Simulation summary

* gas-phase dissociation Ge(CH2Ph)Cl3⁺ → GeCl3⁺ + CH2Ph: ωB97M-V//ωB97X-D3(BJ) (remark: not checked against measurements) reaction energy for dissociation at 0 K 2.62 eV
* clean (110) surface of molybdenum, reaction Mo(NtBu)2(NMe2)2 → Mo(NtBu)(NMe2)2* + NtBu* (Mo(NtBu)2(NMe2)2 = bis(tert-butylimido)bis(dimethylamido)molybdenum) at a full inhibitor layer of butanal (bound by butanal → C4H7O* + ½ H2; 5.9 per nm²), slab cell with a surface area of 1.54 nm²: rev-vdW-DF2//r2SCAN+rVV10 (remark: not checked against measurements; a structure isn't fully relaxed; a surface atom is drawn up, over an unknown barrier; from a constrained structure, not a true saddle; its electronic state is in doubt; the inhibitors move aside, over an unknown barrier) transition-state energy relative to the separated reactants 5.79 eV, activation energy from the adsorbed state 6.39 eV, shift of the transition-state energy by the inhibitor, inhibited less uninhibited surface, each at its best site 9.99 eV
* orthorhombic PW, relaxed using the r2SCAN functional, b the shortest axis and c the longest: PBEsol ρ₀λ product along a (constant mean free path approximation) 12.6 ×10⁻¹⁶ Ω m², ρλ along the b axis at constant λ 15.4 ×10⁻¹⁶ Ω m², ρ₀λ product along c (constant mean free path approximation) 26.4 ×10⁻¹⁶ Ω m², ρλ (constant λ, from direction-averaged σ) 16.4 ×10⁻¹⁶ Ω m²
* amorphous SiOCN with 11 at.% H (Si40O40N18C10H14 model), one CH4 molecule, at one cell's bottleneck, in a ring of 8 Si, 1 C, 2 N and 5 O atoms, centred 2.04 Å from the nearest atom of the undisturbed glass, closest contact H to H 1.89 Å, at the transition state: r2SCAN+rVV10 (remark: the glass is a bond-switching model) 13th highest harmonic vibrational wavenumber of the guest in the rigid glass 270 cm^-1, 14th highest harmonic vibrational wavenumber of the guest in the rigid glass 240 cm^-1